formula	theory	remark	work of separation [J/m²]
Σ51 (551)[1-10] symmetric tilt grain boundary in diamond-cubic Si	r²SCAN	not checked against measurements	3.08
asymmetric Σ3 (11 11 7̄)/(1̄ 1̄ 17) tilt boundary about [11̄0] in face-centred cubic copper	r²SCAN	not checked against measurements	2.92